Simulation summary

When SrCa2Ga4 (Immm, No. 71) is calculated with SevenNet-0 (machine-learned potential), the volume is 26.5 Å^3/atom.